First-principles data

r²SCAN run on Y3AlVS7 (P63), at 600 K finished: κL along a = 0.97 W/(m K), lattice thermal conductivity κl in the b direction = 0.97 W/(m K), κph ∥ c = 1.6 W/(m K)